DFT results

According to r²SCAN+rVV10, Hf2CoNi3Si4 (P-4m2) has a density of states within about 0.4 eV of the Fermi level of 0.465 states/eV per atom, a spin polarisation near the Fermi level of 4.52 % and a largest spin moment on one atom of 0.898 μB.
According to DFT-HSE06, Sc3Au2AlZn3 (#8) has a calculated band gap of 0.00 eV.
At the DFT-PBEsol level, the (101) surface of VPd5Cu4 (P4/mmm) (11.8 Å film) shows a work function of 4.69 eV.
According to HSE06+D3(BJ), chlorine on the selenium site (site 3 of 7) in ordered GaTe0.125Se0.875 (#1) (site fraction 1/14) has a calculated widest gap near the Fermi level of 0.520 eV and a calculated gap between filled and empty levels of 0.000 eV.
At the DFT-HSE06 level, Ti4NiAgAl6 (Imm2) shows a density of states within about 0.4 eV of the Fermi level of 0.467 states/eV per atom.
According to DD-RSH-CAM, BaPtAs2O8 (#12) has a calculated widest gap near the Fermi level of 5.409 eV and a calculated gap between filled and empty levels of 5.409 eV.
At the DFT-HSE06 level, the neutral bismuth self-interstitial in double perovskite caesium sodium bismuth chloride (supercell of 30 atoms) (remark: doubtful) shows a net spin moment of the cell of 0.000 μB and a largest spin moment on one atom of 0.150 μB.
At the MACE-MPA-0 (machine-learned potential) level, chlorine on the oxygen site (site 3 of 3) in LiRuPb2O6 (#14) (site fraction 1/24) shows a substitution energy of 0.65 eV.
According to DFT-PBEsol, Y4Ru4Ga (#12) has a volume of 20.6 Å³/atom.
According to r²SCAN+rVV10, the (110) face of Ti3MoNi2 (#123) (8.7 Å thin film) has a work function of 4.40 eV.
At the DFT-HSE06 level, germanium on the silicon site (6-fold site) in ZrNi6Si4 (#187) (x_Ge = 25%) (remark: doubtful: the average over energy may be far from the value at the Fermi level itself, and can even change the other way) shows a density of states within about 0.4 eV of the Fermi level of 0.350 states/eV per atom.
According to DFT-r2SCAN, the (110) surface of RhCo (I41/amd) (6.4 Å film) has a mean distance to the nearest neighbour of 2.487 Å, a distance between the film's outermost nuclei of 4.923 Å and a shortest distance between two atoms of 2.426 Å.